According to r²SCAN+rVV10, OH-covered am-InGaZnO$_{4}$ in a rearranged geometry, with 1.7 × 10¹⁴ OH/cm² replaced by Br (1.16 nm² slab cell) (remark: one patch of a glass that a learned potential made) has a mean Bader charge before the modification (surface In bonded to 1 Br of the added atoms) of 1.98 e, a mean Bader charge after the modification (surface In bonded to 1 Br of the added atoms) of 1.89 e, a mean length of the intact back bonds to O before the modification (surface In bonded to 1 Br of the added atoms) of 2.209 Å and a mean length of the intact back bonds to O after the modification (surface In bonded to 1 Br of the added atoms) of 2.217 Å.

According to HSE06 on r²SCAN+rVV10 geometries, layered h-GaN (constrained flat) with 25% Sc on the cation sublattice and the dopants restricted to every other c-plane (relaxed lattice, Ga$_{36}$Sc$_{12}$N$_{48}$ simulation cell) (remark: not checked against measurements) has a highest filled level relative to the wurtzite phase's (aligned at the anions) of 0.83 eV and a lowest empty level relative to the wurtzite phase's (aligned at the anions) of -0.44 eV.

According to r²SCAN-D4//ωB97X-D3(BJ), the gas-phase EI fragmentation pathway SiF$_{2}$(OSiH$_{3}$) + e⁻ → SiF(OSiH$_{3}$) + F⁺ + 2e⁻ (remark: not checked against measurements) has a thermochemical threshold energy at 0 K of 22.36 eV.

According to PBEsol, Ru at the Σ13 (431) symmetric tilt grain boundary about [$\bar{1}$11] in fcc Cu (Γ = 1/0.98 atoms/nm²) (remark: only its sign in r2SCAN was checked against measurements) has a Rice-Wang change in the work of separation per solute atom (negative if embrittling) (solute at its most stable site on either fracture surface) of 0.14 eV.

At the r2SCAN level, extra H atom at an interstitial site near the amorphous HfO$_{2}$/amorphous InGaZnO$_{4}$ interface (depth of 1.8 Å in amorphous HfO$_{2}$ from interface 1, 1 O neighbor(s) in charge state +1, 1 In and 1 Zn neighbor(s) in charge state -1) (remark: one site in one model; one charge is only metastable; its depth differs with its charge; the same calculation in HSE06 missed its lab check) shows a transition level above valence band of amorphous InGaZnO4 (+1/-1) of 2.98 eV.

At the ωB97M-V/C-PCM//B3LYP-D4 level, acid-mediated hydrolysis of the silicon–fluorine bond by aqueous H$_{3}$O⁺ on a halogen-etched silicon surface modeled as a SiH(SiH$_{3}$)$_{2}$–F cluster (extra explicit waters: 3, etchant: 1 M, mechanism: associative) (remark: this method missed its lab check; no saddle was found, so a constrained structure stands in for it; probably too high, as the hydronium must stay beside the bond) shows a Gibbs energy of the first transition state relative to the separated reactants (Si-O forms, 25 °C) of 88.9 kJ/mol.

At the harmonic transition-state theory on rev-vdW-DF2 level, the reaction Rh(acac)(cod)* → Rh(cod)* + acac* on Rh(111) precovered with 3.8 NH per nm² (1.57 nm² cell, acac: acetylacetonate, cod: 1,5-cyclooctadiene) (remark: this method missed its lab check on clean surfaces' barriers; any barrier to entering the layer is left out; DFT didn't follow the whole path; may be too fast, as any rise to the separated fragments isn't counted) shows a log10 of the reaction probability per collision from the gas (300 °C, if the layer doesn't block it) of 0.0.

According to r²SCAN+rVV10, P replacing Se in 2H-molybdenum diselenide has a unpaired electrons (charge 0) of 1, a unpaired electrons (charge -1) of 0.0 and a local moment on the P atom (charge 0, in its PAW sphere) of 0.10 μB.

At the RPBE//rev-vdW-DF2 level, Si-precovered Mo(110) (10.7 Si per nm²) with adsorbed SiH$_{4}$ (slab cell with a surface area of 1.12 nm²) (remark: the same calculation in rev-vdW-DF2 missed its lab check on clean surfaces) shows an adsorption energy (negative if bound) of 0.15 eV.

At the ωB97X-D3(BJ) level, the pre-addition complex of MoO$_{2}$F$_{2}$ with CH$_{3}$OH en route to MoO(CH$_{3}$O)(OH)F$_{2}$ in the gas phase (spin multiplicity 1) shows an entropy at 298 K and 1 bar relative to the separated reactants of -154.3 J/(mol K) and a total Hirshfeld charge on the first reactant's atoms of -0.23 e.

According to rev-vdW-DF2//r²SCAN+rVV10, the reaction MoCp2H2 → MoH(C5H5)2* + H* (MoCp2H2 = bis(cyclopentadienyl)dihydridomolybdenum) on bare platinum(111) (in-plane cell area 1.07 nm²) (remark: not checked against measurements; its electronic state is in doubt) has a reaction energy (from the separated reactants to the adsorbed products) of -2.01 eV.

At the LAK on r²SCAN geometries level, an In atom (with a share of the trapped electrons; neighbours O at 2.12, 2.23, 2.25 and 2.28 Å; H at 2.03 Å; nearest metal Ga at 2.76 Å; 1.98 Å from the defect) at an O vacancy holding one H (charge -1; as H on metal; the missing O was bonded to 3 In and 1 Ga; nearest metals Ga at 1.4 Å, In at 2.0 Å, In at 2.5 Å, In at 3.6 Å and Ga at 3.9 Å) in a-In–Ga–Zn–O with cation ratio In:Ga:Zn = 3:1:1 (remark: such values missed their lab check, which had only other elements; a learned potential made the glass; metals trap two of the electrons, and in HSE06 such forms are almost never as stable as charge +1) shows a quadrupole coupling C_Q of ¹¹⁵In of 219 MHz and a field-gradient asymmetry η of 0.53.

At the PBEsol ΔSCF on r²SCAN+rVV10 geometries level, a surface S atom (bonded to 2 H and Zn; donating 2 H bonds to S; 0.1 Å below the surface's top heavy atom; one of 4 alike) of zinc-blende ZnS(110), with one H2S for each top Zn, a third of them split into SH and H (remark: its lab check passed, but had no case like this; the surface is metastable, as it has a lower form) shows a core-level S 2p3/2 binding energy (from the vacuum level, calibrated to one measured line) of 168.37 eV and a core-level S 2p3/2 binding-energy shift (relative to the substrate's own line) of 1.90 eV.

At the HSE06 level, the H-O pair (H$_{\mathrm{i}}$–O$_{\mathrm{i}}$) in alpha-quartz silica (energetically preferred configuration in each charge state) (remark: the supercell may bias an open shell's anisotropy; not checked against measurements) shows a transition level above the valence band top at a hydrostatic volume change of -1.5% (+1/0) of 2.268 eV, a transition level above the valence band top at a hydrostatic volume change of +1.5% (+1/0) of 2.195 eV, a transition level above the valence band top at -2% biaxial strain in the (001) plane (+1/0) of 2.354 eV, a transition level above the valence band top at +2% biaxial strain in the (001) plane (+1/0) of 2.082 eV, a transition level above the valence band top at -1% strain under uniaxial stress along [100] in the most favourable orientation (+1/0) of 2.269 eV and a transition level above the valence band top at +1% strain under uniaxial stress along [100] in the most favourable orientation (+1/0) of 2.193 eV.

According to r²SCAN+rVV10, ZrO$_{2}$ (polar orthorhombic Pca2₁) doped with Sc on 6.25% of the cation sublattice and charge-balanced by vacancies on 1.56% of O sites ((001) layer biaxially strained by +2%, one Zr$_{30}$Sc$_{2}$O$_{63}$ quasirandom cell, no configurational averaging) has an effective coordination number of Sc of 6.0, a mean bond length of Sc of 2.147 Å, an effective coordination number of Zr of 6.5, a mean bond length of Zr of 2.153 Å, an effective coordination number of O of 3.3 and a mean bond length of O of 2.153 Å.

According to harmonic transition-state theory on optB88-vdW//rev-vdW-DF2, Ti(C$_{2}$H$_{5}$)Br$_{3}$* + H* → TiBr$_{3}$* + C$_{2}$H$_{6}$* on γ-TiAl(110) (Al termination) (remark: the same calculation in rev-vdW-DF2 missed its lab check on barriers; a much lower path may exist) has a log10 of the forward rate constant in s⁻¹ (200 °C, per site at unit coverages) of -0.4, a log10 of the forward rate constant in s⁻¹ (300 °C, per site at unit coverages) of 2.0, a log10 of the forward rate constant in s⁻¹ (400 °C, per site at unit coverages) of 3.8 and a log10 of the backward rate constant in s⁻¹ (300 °C, per site at unit coverages) of 0.7.

At the r²SCAN with HSE06 band edges level, Al at an interstitial site in zincblende boron phosphide (remark: a lower state may be missing; an unsure finite-size correction; a charge may not be stable) shows a transition level above valence band (+2/+1) of 1.57 eV and a transition level below conduction band (+2/+1) of 0.39 eV.

According to PBE0-D3(BJ)//ωB97X-D3(BJ), the gas-phase dissociative electron attachment e⁻ + iPrOH → CH3CH(CH2)OH + H⁻ (parent molecule: isopropanol) (remark: not checked against measurements) has a thermochemical threshold energy at 0 K of 3.60 eV.

At the optB88-vdW//rev-vdW-DF2 level, *(CH$_{3}$)$_{3}$CNH$_{2}$ → *CH$_{3}$C(CH$_{2}$)(CH$_{3}$)NH$_{2}$ + *H over Ir(111) (remark: the same calculation in rev-vdW-DF2 missed its lab check) shows an activation barrier from the adsorbed reactant of 0.75 eV and an energy of the transition state relative to the gas-phase reactant of -0.87 eV.

At the transition-state theory on rev-vdW-DF2//r²SCAN+rVV10 level, the reaction O-H* + HfCl4 → O-HfCl3* + HCl at a full inhibitor layer of butylphosphonic acid (bound by BuPO3H2 + OH* → PC4H10O3* + H2O; 3.4 per nm²) on a-TiO$_{2}$ with an OH site density of 4.1 sites/nm² (1.46 nm² slab cell, gas phase at 10 Pa) (remark: not checked against measurements; a surface atom is drawn up, over an unknown barrier; from a constrained structure, not a true saddle; one patch of a glass that a learned potential made; other bonds change too; with estimated vibrations) shows a log10 of the net rate per site in s⁻¹, ignoring competing reactions (150 °C) of -24.0, a log10 of the net rate per site in s⁻¹, ignoring competing reactions (250 °C) of -17.5 and a log10 of the net rate per site in s⁻¹, ignoring competing reactions (350 °C) of -14.6.

At the rev-vdW-DF2 level, the surface step Al(CH$_{3}$)$_{2}$Cl* + TaF$_{5}$* → Al(CH$_{3}$)$_{2}$ClF* + TaF$_{4}$* on the aluminum-terminated (110) face of Al$_{3}$Ta (remark: this method puts whole depositions too far uphill) shows a reaction energy (each species adsorbed separately) of -0.35 eV.

According to ωB97X-D3(BJ), the CH$_{3}$CH$_{2}$OH···cyclo[OSiH$_{2}$OSiH$_{2}$] reactant complex leading to CH$_{3}$CH$_{2}$OSiH$_{2}$OSiH$_{2}$OH in the gas phase (singlet; second reactant: a molecular model of a siloxane ring of two Si; surface modeled: silica) has a H-O distance (bond that the reaction breaks) of 0.97 Å, a H-O Mayer bond order (bond that the reaction breaks) of 0.94, a Si-O distance (bond that the reaction breaks) of 1.70 Å, a Si-O Mayer bond order (bond that the reaction breaks) of 0.98, a H-O distance (bond that the reaction forms) of 2.13 Å and a H-O Mayer bond order (bond that the reaction forms) of 0.02.

According to r²SCAN+rVV10//rev-vdW-DF2, the reaction WOF3* → WF3* + O* on W(110) (remark: this method puts whole depositions too far uphill) has a reaction energy (each species adsorbed separately) of -0.56 eV.

At the HSE06 ΔSCF on r²SCAN+rVV10 geometries level, a Si atom (in C3H9Si; bonded to 3 C, and to O of the surface) of the adsorbed product of the step SiMe3(NMe2) → SiMe3* + NMe2* on clean wurtzite ZnO(10$\bar{1}$0) (coverage 0.75 × 10¹⁴ cm⁻²) (remark: not checked against measurements; the product may have lower forms) shows a core-level Si 2p3/2 binding-energy shift (relative to Si bonded to N and 3 C in gaseous SiMe3(NMe2)) of 0.51 eV.

According to r²SCAN+rVV10, Si substituting for Ni at the coincidence interface of NiAl(110) with two sheets of graphene (substituting on the most open Ni site, one solute atom per 1.04 nm², matched at 9:20 surface cells, rotated by 30°, graphene strained by 0.8% and -1.2%) (remark: not checked against measurements; an idealized interface, with no sites tried inside the graphene; a lower, rearranged form isn't counted) has a segregation energy from a substitutional site in bulk NiAl (negative if bound) of -1.43 eV.

At the ωB97M-V//ωB97X-D3(BJ) level, gaseous ReF6 (name: rhenium hexafluoride) shows a Re 5d share of the orbital emptied by vertical ionization of 57 %, a F 2p share of the orbital emptied by vertical ionization of 38 %, a share of the orbital emptied by vertical ionization that lies outside the free atoms' occupied shells of 4 % and a root-mean-square radius of the orbital emptied by vertical ionization of 1.4 Å.

According to r²SCAN+rVV10, hydroxylated monoclinic HfO$_{2}$(001) (7.6 bridging OH per nm²) with adsorbed HfCl$_{4}$ (intact molecule, surface coverage 0.95 nm^-2) (remark: partly dissociated, with a bond stretched by over 18%) has a deformation energy of the surface of 1.99 eV, a deformation energy of the adsorbate of 2.79 eV, an interaction energy of the deformed adsorbate and surface of -7.64 eV, a nonlocal dispersion term of the adsorption energy of -0.66 eV, a zero-point energy change on adsorption of 0.03 eV and a highest harmonic wavenumber of the adsorbate of 371 cm-1.

According to r2SCAN, interstitial Mo in amorphous TiB$_{2}$ (largest interstitial voids as initial sites, relaxed, arithmetic mean over sites) (remark: a learned potential made the glass) has a Bader charge of Mo (at rest) of 0.52 e, a Bader volume of Mo (at rest) of 14.5 Å³, a magnetic moment of Mo (at rest) of 0.0 μB and a distance from Mo to its nearest atom (at rest) of 2.17 Å.

According to scalar-relativistic r²SCAN, the nitrogen–tungsten neutral-atom pair in isolation (spin-polarized (unrestricted), lowest state found) has a net number of unpaired spins (0.2 Å apart) of 1, a net number of unpaired spins (0.25 Å apart) of 1, a net number of unpaired spins (0.3 Å apart) of 1, a net number of unpaired spins (0.35 Å apart) of 1, a net number of unpaired spins (0.4 Å apart) of 1 and a net number of unpaired spins (0.45 Å apart) of 1.

At the r²SCAN+rVV10 level, the reaction Ga(CH3)3(g) → Ga(CH3)2* + CH3* (dissociative adsorption) at two bonded surface atoms (bare Ge and bare Ge) on Ge(110) surface with all other surface sites capped by H (in-plane supercell area 1.36 nm²) shows a zero-point correction to the adsorption energy before reaction of 0.01 eV and a zero-point correction to the reaction energy (from the separated reactants to the product) of 0.05 eV.

At the HSE06-D3(BJ)//r²SCAN+rVV10 level, the reaction O-H* + WF6 → O-WF5* + HF on Cu native-oxide surrogate, Cu$_{2}$O(100) with 5.6 bridging OH per square nanometer (in-plane cell area 1.43 nm²) (remark: not checked against measurements) shows a reaction energy (from the separated reactants to the adsorbed products) of -1.47 eV, a reaction energy (from the separated reactants to the separated products) of -0.92 eV and a desorption energy of the gaseous product of 0.55 eV.

According to RPBE//rev-vdW-DF2, SiH$_{2}$OH adsorbed on the Ru (10$\bar{1}$5) facet (remark: the same calculation in rev-vdW-DF2 missed its lab check; a bond is so stretched that an adsorbate may be little more than its pieces; some starts fell apart, so it may be short-lived) has a formation energy (against H2O(g), SiH4(g) and H2(g)) of -2.42 eV.